{"compound": "Mo₁₅N₁₆", "space_group": "Cm, monoclinic", "method": "r2SCAN", "avg. Bader vol. (Mo) [Å3]": 10.7, "avg. Bader vol. (N) [Å3]": 9.8}
{"compound": "Co₂Sc₃Si₂", "space_group": "Pbcm, orthorhombic", "method": "r2SCAN", "avg. Bader vol. (Sc) [Å3]": 11.5, "avg. Bader vol. (Co) [Å3]": 17.8, "avg. Bader vol. (Si) [Å3]": 21.2}
{"compound": "C₂₆H₂₀Eu₂N₄O₁₈", "space_group": "P1̄, triclinic", "method": "r2SCAN+rVV10", "avg. Bader vol. (N) [Å3]": 9.3, "avg. Bader vol. (H) [Å3]": 4.9, "avg. Bader vol. (Eu) [Å3]": 14.7, "avg. Bader vol. (C) [Å3]": 9.1, "avg. Bader vol. (O) [Å3]": 15.7}
{"compound": "AlHfTiZn", "space_group": "P4mm, tetragonal", "method": "r2SCAN", "avg. Bader vol. (Hf) [Å3]": 16.9, "avg. Bader vol. (Ti) [Å3]": 12.9, "avg. Bader vol. (Zn) [Å3]": 18.8, "avg. Bader vol. (Al) [Å3]": 19.4}
{"compound": "Ba4Zn", "space_group": "I4/mmm", "method": "r2SCAN", "avg. Bader vol. (Ba) [Å3]": 54.2, "avg. Bader vol. (Zn) [Å3]": 45.8}
{"compound": "B₂DyIr₂", "space_group": "Fddd, orthorhombic", "method": "r2SCAN", "avg. Bader vol. (Dy) [Å3]": 15.9, "avg. Bader vol. (Ir) [Å3]": 19.8, "avg. Bader vol. (B) [Å3]": 8.5}
{"compound": "CrMnTa₄", "space_group": "P4/mmm, tetragonal", "method": "r2SCAN", "avg. Bader vol. (Ta) [Å3]": 16.6, "avg. Bader vol. (Cr) [Å3]": 13.2, "avg. Bader vol. (Mn) [Å3]": 14.2}
{"compound": "CaGeNi", "space_group": "I4₁md, tetragonal", "method": "r2SCAN", "avg. Bader vol. (Ca) [Å3]": 13.8, "avg. Bader vol. (Ni) [Å3]": 20.0, "avg. Bader vol. (Ge) [Å3]": 25.1}
{"compound": "Nb₄S₈Ta", "space_group": "P6₃/mmc, hexagonal", "method": "r2SCAN", "avg. Bader vol. (Ta) [Å3]": 13.3, "avg. Bader vol. (Nb) [Å3]": 13.3, "avg. Bader vol. (S) [Å3]": 21.8}
{"compound": "N₂O₂S₄", "space_group": "P1̄, triclinic", "method": "r2SCAN+rVV10", "avg. Bader vol. (N) [Å3]": 16.0, "avg. Bader vol. (S) [Å3]": 19.2, "avg. Bader vol. (O) [Å3]": 17.8}
{"compound": "In₃LaNi₃Y₂", "space_group": "Amm2, orthorhombic", "method": "r2SCAN", "avg. Bader vol. (La) [Å3]": 22.0, "avg. Bader vol. (Y) [Å3]": 16.2, "avg. Bader vol. (Ni) [Å3]": 20.1, "avg. Bader vol. (In) [Å3]": 23.9}
{"compound": "Ni5GaSb", "space_group": "P4/mmm", "method": "r2SCAN", "avg. Bader vol. (Ni) [Å3]": 11.9, "avg. Bader vol. (Ga) [Å3]": 11.0, "avg. Bader vol. (Sb) [Å3]": 19.9}
{"compound": "Na2AgScF6", "space_group": "R3", "method": "r2SCAN", "avg. Bader vol. (Na) [Å3]": 8.2, "avg. Bader vol. (Ag) [Å3]": 20.6, "avg. Bader vol. (Sc) [Å3]": 8.2, "avg. Bader vol. (F) [Å3]": 16.0}
{"compound": "CsNa2LiH4", "space_group": "Cmcm", "method": "r2SCAN", "avg. Bader vol. (Cs) [Å3]": 36.0, "avg. Bader vol. (Na) [Å3]": 10.5, "avg. Bader vol. (Li) [Å3]": 3.9, "avg. Bader vol. (H) [Å3]": 18.4}
{"compound": "Ag₄SSe", "space_group": "I4₁md, tetragonal", "method": "r2SCAN+rVV10", "avg. Bader vol. (Ag) [Å3]": 21.9, "avg. Bader vol. (Se) [Å3]": 25.8, "avg. Bader vol. (S) [Å3]": 24.4}
{"compound": "CuPdTiZr", "space_group": "P4mm, tetragonal", "method": "r2SCAN", "avg. Bader vol. (Zr) [Å3]": 18.3, "avg. Bader vol. (Ti) [Å3]": 12.4, "avg. Bader vol. (Pd) [Å3]": 19.7, "avg. Bader vol. (Cu) [Å3]": 15.3}
{"compound": "Ga₄La₃Y", "space_group": "P4/mmm, tetragonal", "method": "r2SCAN", "avg. Bader vol. (La) [Å3]": 24.7, "avg. Bader vol. (Y) [Å3]": 17.3, "avg. Bader vol. (Ga) [Å3]": 28.6}
{"compound": "rhombohedral SnTe", "method": "r2SCAN+rVV10", "avg. Bader vol. (Sn) [Å3]": 26.1, "avg. Bader vol. (Te) [Å3]": 37.8}
{"compound": "RbAg2F3", "space_group": "Pmmn", "method": "r2SCAN", "avg. Bader vol. (Rb) [Å3]": 23.1, "avg. Bader vol. (Ag) [Å3]": 19.6, "avg. Bader vol. (F) [Å3]": 13.7}
{"compound": "CaMg₂Sr₂", "space_group": "P4/mbm, tetragonal", "method": "r2SCAN", "avg. Bader vol. (Sr) [Å3]": 27.1, "avg. Bader vol. (Ca) [Å3]": 32.0, "avg. Bader vol. (Mg) [Å3]": 58.1}
{"compound": "BaF₈In₂Zr", "space_group": "P2/m, monoclinic", "method": "r2SCAN", "avg. Bader vol. (Ba) [Å3]": 25.2, "avg. Bader vol. (In) [Å3]": 29.8, "avg. Bader vol. (Zr) [Å3]": 9.9, "avg. Bader vol. (F) [Å3]": 16.0}
{"compound": "Dy₃FeGaSe₇", "space_group": "P6₃, hexagonal", "method": "r2SCAN", "avg. Bader vol. (Dy) [Å3]": 16.6, "avg. Bader vol. (Fe) [Å3]": 11.7, "avg. Bader vol. (Ga) [Å3]": 13.2, "avg. Bader vol. (Se) [Å3]": 29.4}
{"compound": "BaAu4In3", "space_group": "P4/mmm", "method": "r2SCAN", "avg. Bader vol. (Ba) [Å3]": 27.3, "avg. Bader vol. (Au) [Å3]": 27.5, "avg. Bader vol. (In) [Å3]": 21.8}
{"compound": "CsKSSe", "space_group": "P3m1, trigonal", "method": "r2SCAN+rVV10", "avg. Bader vol. (Cs) [Å3]": 40.9, "avg. Bader vol. (K) [Å3]": 22.6, "avg. Bader vol. (Se) [Å3]": 41.8, "avg. Bader vol. (S) [Å3]": 36.5}
{"compound": "Co₄Er₅Si₁₄", "space_group": "P2₁/c, monoclinic", "method": "r2SCAN", "avg. Bader vol. (Er) [Å3]": 14.7, "avg. Bader vol. (Co) [Å3]": 13.3, "avg. Bader vol. (Si) [Å3]": 16.9}
{"compound": "Mo6GeSi", "space_group": "Pm-3", "method": "r2SCAN", "avg. Bader vol. (Mo) [Å3]": 14.7, "avg. Bader vol. (Ge) [Å3]": 15.2, "avg. Bader vol. (Si) [Å3]": 14.7}
{"compound": "Al₂Cl₈Yb", "space_group": "I4₁/acd, tetragonal", "method": "r2SCAN+rVV10", "avg. Bader vol. (Yb) [Å3]": 16.6, "avg. Bader vol. (Al) [Å3]": 4.5, "avg. Bader vol. (Cl) [Å3]": 33.9}
{"compound": "Cu₄Ga₃La₂Pd", "space_group": "P4̄m2, tetragonal", "method": "r2SCAN", "avg. Bader vol. (La) [Å3]": 21.9, "avg. Bader vol. (Pd) [Å3]": 20.4, "avg. Bader vol. (Cu) [Å3]": 16.2, "avg. Bader vol. (Ga) [Å3]": 18.0}
{"compound": "Bi₂FrNa₂Rb₃", "space_group": "P3m1, trigonal", "method": "r2SCAN+rVV10", "avg. Bader vol. (Fr) [Å3]": 51.1, "avg. Bader vol. (Rb) [Å3]": 34.5, "avg. Bader vol. (Na) [Å3]": 15.0, "avg. Bader vol. (Bi) [Å3]": 81.9}
{"compound": "BaBi₃Na₃Sr₂", "space_group": "Amm2, orthorhombic", "method": "r2SCAN+rVV10", "avg. Bader vol. (Na) [Å3]": 10.9, "avg. Bader vol. (Ba) [Å3]": 32.2, "avg. Bader vol. (Sr) [Å3]": 23.8, "avg. Bader vol. (Bi) [Å3]": 64.8}
{"compound": "Ba₄Pd₃Pt", "space_group": "Pmm2, orthorhombic", "method": "r2SCAN", "avg. Bader vol. (Ba) [Å3]": 28.7, "avg. Bader vol. (Pd) [Å3]": 31.4, "avg. Bader vol. (Pt) [Å3]": 33.4}
{"compound": "Au₂Ca₆S", "space_group": "P2₁/c, monoclinic", "method": "r2SCAN", "avg. Bader vol. (Ca) [Å3]": 19.5, "avg. Bader vol. (Au) [Å3]": 62.5, "avg. Bader vol. (S) [Å3]": 33.1}